r2SCAN run on orthorhombic perovskite barium titanate, titanium-site iridium (Ir_{Ti}), 1 in 6 finished: substitutional energy = 7.95 eV
rMS-RPBEl run on ScCuGe (P31m) finished: N(E) within ~0.4 eV of EF = 0.209 states/eV per atom
BEEF-vdW run on VRh (Cmmm), (1 0 0)-oriented surface, 14.4 Å film finished: N(E) within ~0.2 eV of EF = 1.219 states/eV per atom
HSE06 run on CaTlTeI, iodine-site selenium (Se_{I}) in a sheet, 1 in 9 finished: substitutional energy = 1.83 eV